Computed values

Within PBE+U, Pb substituting for Ag in Ag2MnSiO4 in P-3m1 (under +3% of biaxial strain in the (0001) plane (on the ordered crystal's own axes), 25% Pb) is found to have an average DOS within approximately ±0.4 eV of the Fermi level of 0.208 states/eV per atom, a spin polarization near the Fermi level of 56.70 %, a net magnetic moment of the simulation cell (spin only) of 6.572 μ_B and a largest atomic spin magnetic moment of 3.475 μ_B. A nitrogen dopant on a carbon site (site 4 of 8) in Mo<sub>3</sub>Si<sub>5</sub>C<sub>8</sub> in No. 156 (with 12.5% nitrogen) was studied in BLYP, where its average DOS within approximately ±0.4 eV of the Fermi level equals 0.425 states/eV per atom. A sulfur dopant on a nitrogen site (site 2 of 2) in Zr<sub>4</sub>CN<sub>3</sub> in No. 12 (with 16.7% sulfur) was studied in r2SCAN+D3(BJ) (remark: doubtful: the average over energy may be far from the value at the Fermi level itself, and can even change the other way), where its average DOS within approximately ±0.4 eV of the Fermi level equals 0.273 states/eV per atom. Ba substituting for Rb in RbAgF3 in I4/mcm (1 in 6) was studied in GGA-PBEsol, where its average DOS within approximately ±0.4 eV of the Fermi level equals 0.297 states/eV per atom. Th2Zn in I4/mcm was studied in r2SCAN meta-GGA, where its average DOS within approximately ±0.4 eV of the Fermi level equals 1.031 states/eV per atom. A neutral silicon vacancy defect in B27 TiSi (32-atom host supercell) was studied in GGA-PBE, where its average DOS within approximately ±0.4 eV of the Fermi level equals 0.549 states/eV per atom. A neutral Te vacancy (site 1 of 4) in MoTe2 in P21/m (24-atom cell) was studied in PBE+D3(BJ), where its average DOS within approximately ±0.4 eV of the Fermi level equals 0.447 states/eV per atom. Within GGA-PBE, Se substituting for N (site 4 of 5) in Ta3Nb3CN5 in P4mm (20% Se) is found to have an average DOS within approximately ±0.4 eV of the Fermi level of 0.410 states/eV per atom.